Computed values

Calculations on Dy$_2$PdCu (P2$_1$/m) with r2SCAN yield a shear elastic modulus of 27 GPa and an E of 72 GPa.

Calculations on Pb$_3$Sb$_8$ (R$\bar{3}$m) with LDA yield a shear elastic modulus of 28 GPa and an E of 70 GPa.

With r2SCAN, we obtain for WAl$_5$ (P6$_3$22) a shear elastic modulus of 111 GPa and an E of 264 GPa.

With r2SCAN+rVV10, we obtain for KSrN$_4$ (C2/m) a shear elastic modulus of 24 GPa and an E of 61 GPa.

Calculations on Ni$_3$Ga$_7$ (Im$\bar{3}$m) with PBEsol yield a shear elastic modulus of 65 GPa and an E of 165 GPa.

With r2SCAN+U, we obtain for Ba4MnTiO8 (Cmmm) a shear elastic modulus of 57 GPa and an E of 147 GPa.

Calculations on Ti3ZnN (Pm-3m) with r2SCAN yield a shear elastic modulus of 100 GPa and an E of 251 GPa.

Calculations on BiScS$_2$ (R$\bar{3}$m) with r2SCAN+rVV10 yield a shear elastic modulus of 21 GPa and an E of 57 GPa.